First-principles data

With rev-vdW-DF2//r2SCAN+rVV10, we obtain for the reaction O-Hf(NEtMe)3* + HCOOH → O-Hf(NEtMe)2(O2CH)* + HNEtMe (co-reactant's ligand exchange; following O-H* + Hf(NEtMe)4 → O-Hf(NEtMe)3* + HNEtMe; the grafted Hf is bonded to one O and one OH of the surface) on α-cristobalite SiO2(101) with 4.9 single silanols per nm² (1.63 nm² cell) (remark: r2SCAN+rVV10 missed its lab check on barriers; a higher saddle may lie on the way; a lower path may exist; the saddle may be that of another motion) an E_a from the adsorbed state of 0.52 eV and an apparent activation energy (TS relative to the separated reactants) of -0.17 eV. With RPBE//rev-vdW-DF2, we obtain for the reaction Si2H6* + F* → SiH3SiH2* + HF* on the Mo(111) surface (remark: not checked against measurements) an energy of reaction with all species adsorbed separately of -0.07 eV. Calculations on the reaction Al(Me-amd)(C2H5)* → Al(C2H5)* + Me-amd* on Al/Ni-terminated NiAl(110) (Me-amd: N,N'-dimethylacetamidinate) with harmonic transition-state theory on rev-vdW-DF2 (remark: this method missed its lab check on barriers; DFT didn't follow the whole path) yield a log10 k_f(200 °C) in s⁻¹ of 5.6, a log10 k_f(300 °C) in s⁻¹ of 6.6, a log10 k_f(400 °C) in s⁻¹ of 7.4 and a log10 of the reverse rate constant in s⁻¹ at 300 °C, per site at unit coverages of 10.3. With HSE06-D3(BJ)//r2SCAN+rVV10, we obtain for the reaction Si-H* + HfCl4 → Si-HfCl3* + HCl on β-Si3N4(0001) with 6.0 Si-H and 6.0 NH per nm² (1.50 nm² cell) (remark: r2SCAN+rVV10 missed its lab check on barriers) an activation barrier relative to the adsorbed state of 2.19 eV and an apparent barrier (transition state vs. separated reactants) of 1.30 eV. Calculations on N on O's site in amorphous InGaZnO4 (mean over 6 sites with 1 In + 1 Ga + 1 Zn around the replaced O) with DFT-HSE06 (remark: a learned potential made the glass; not checked against measurements, and a related check on crystals missed; a single hole may be bound too weakly) yield a (+/0) charge transition level below the CBM of 0.88 eV, a (0/−) charge transition level below the CBM of 0.87 eV, a (+/0) charge transition level above the VBM of 1.59 eV and a (0/−) charge transition level above the VBM of 1.61 eV. Calculations on the reaction O-H* + Hf(MeCp)2Me2 → O-Hf(MeCp)2Me* + CH4 (Hf(MeCp)2Me2 = dimethylbis(methylcyclopentadienyl)hafnium) at a full inhibitor layer of bis(dimethylamino)dimethylsilane (bound by SiMe2(NMe2)2 + H* → SiC4H12N* + C2H7N; 1.7 per nm²) on a-HfO2 with an OH site density of 6.7 sites/nm² (in-plane cell area 1.19 nm², pressure of the gas 10 Pa) with transition-state theory on HSE06-D3(BJ)//r2SCAN+rVV10 (remark: not checked against measurements; crowded by its periodic images; one patch of a glass that a learned potential made; with estimated vibrations) yield a log10 of the net rate per site in s⁻¹ at 150 °C, ignoring competing reactions of -14.9, a log10 of the net rate per site in s⁻¹ at 250 °C, ignoring competing reactions of -12.7 and a log10 of the net rate per site in s⁻¹ at 350 °C, ignoring competing reactions of -11.1. With harmonic transition-state theory on rev-vdW-DF2, we obtain for the reaction CN* → C* + N* on Ru(10-11) (remark: this method missed its lab check on barriers) a log10 k_f(200 °C) in s⁻¹ of 1.0, a log10 k_f(300 °C) in s⁻¹ of 3.1, a log10 k_f(400 °C) in s⁻¹ of 4.6 and a log10 of the reverse rate constant in s⁻¹ at 300 °C, per site at unit coverages of -5.4. With LAK on r2SCAN geometries, we obtain for an O atom (bonded to 3 In and 1 Ga; to 2 In and 1 Ga without the defect; 3.18 Å from the defect) at an O vacancy holding two H (charge 0; as two H on metals; the missing O was bonded to 1 In, 1 Ga and 2 Zn; nearest metals Ga at 1.8 Å, Zn at 1.8 Å, Zn at 2.5 Å, In at 2.9 Å and Zn at 3.5 Å) in amorphous In-Ga-Zn-O (In:Ga:Zn = 1:3:6) (remark: such values missed their lab check; a learned potential made the glass; includes a lasting rearrangement of the glass) a ¹⁷O quadrupolar coupling constant C_Q of 1.35 MHz. With DFT-HSE06, we obtain for Ti_C in cubic diamond (C) a distance between Ti and its nearest neighbor C in the +1 charge state of 1.80 Å, a displacement of Ti from the lattice site in charge state +1 of 0.47 Å, a distance between Ti and its nearest neighbor C in the 0 charge state of 1.78 Å, a displacement of Ti from the lattice site in charge state 0 of 0.50 Å, a distance between Ti and its nearest neighbor C in the -1 charge state of 1.82 Å and a displacement of Ti from the lattice site in charge state -1 of 0.06 Å. With harmonic transition-state theory on RPBE//rev-vdW-DF2, we obtain for HCN* → CN* + H* on Si/Ti-terminated Ti5Si3(0001) (remark: the program warned about an electronic state; its magnetic state may differ from rev-vdW-DF2's) a log10 of the reverse rate constant in s⁻¹ at 300 °C, per site at unit coverages of -2.2. Calculations on the etch step (*Ge)2SiF2 → the surface without it + SiF2(g) (SiF2 leaving; once the site has reacted with 1 F2; Ge in place of three of the site's Si neighbours) on Si(100)-(2×1), with one F on each dimer atom (1.18 nm² cell) with RPBE//r2SCAN+rVV10 (remark: not checked against measurements) yield an E_rxn to the adsorbed product state of 1.63 eV. Calculations on Hf0.5Zr0.5O2 (Pca2₁) ((101) film, ε_xx = ε_yy = +2%, single SQS cell (Hf16Zr16O64)) with DFT-PBEsol (remark: not checked against measurements) yield a one third of the trace of the static dielectric tensor at fixed strain of 26.9, an out-of-plane static dielectric constant at fixed strain of 24.0, an average high-frequency dielectric constant ε_∞ of 5.33, a long-axis (a) static dielectric constant, strain-clamped of 22.2, a static relative permittivity ε_r along the b axis at constant strain of 30.9 and a static k value along the polar c axis at fixed strain of 27.6. Calculations on IrCl(CO)3(ad) + SiI3(ad) → Ir(CO)3(ad) + SiClI3(ad) on IrSi(011) (Si termination, b < a < c) with r2SCAN+rVV10//rev-vdW-DF2 (remark: this method puts whole depositions too far uphill) yield an energy of reaction with all species adsorbed separately of 1.03 eV. With r2SCAN with HSE06 band edges, we obtain for H on C's site in 4H-SiC in P63mc (on the 2a site with 4 Si neighbours at a mean 1.89 Å) (remark: a further charge may be stable) a highest stable defect charge state of 3 e and a lowest value of q among the stable charge states of -1 e. With ωB97M-V/SMD//B3LYP-D4, we obtain for Si–O bond cleavage in SiH2(OH)–OSiH3 (HSQ cluster model) by H3PO4 in aqueous solution (associative attack at 1 molar etchant, with 3 more water molecules included explicitly) (remark: this method missed its lab check) a gas-phase electronic contribution to ΔG‡ at 25 °C of -100.0 kJ/mol, a continuum solvation contribution to the Gibbs energy of activation at 25 °C of 89.9 kJ/mol, a contribution of the zero-point energy change to the free energy of activation at 25 °C of 13.6 kJ/mol, a thermal enthalpy term ΔH‡_therm of the Gibbs energy of activation at 25 °C of -5.0 kJ/mol and a −TΔS‡ at 25 °C of 65.1 kJ/mol. Calculations on thermal ALD of Al3Ti on Al-terminated Al3Ti(110) from TiI4, then AlH(CH3)2 (doses: 10 Pa for 2 s then 100 Pa for 10 s, with 5 s purges) with a mean-field microkinetic model on optB88-vdW//rev-vdW-DF2 (worse than guessing on published processes) (remark: this model missed its lab check; saturation is unsure, as dense layers rebuild the surface; the cycles deposit an excess of the co-reactant's metal, off the film's composition; the co-reactant alone keeps depositing its own metal) yield a net Al loading per cycle at T = 100 °C of 160 atoms/nm² and a net Ti loading per cycle at T = 100 °C of 2.6 atoms/nm².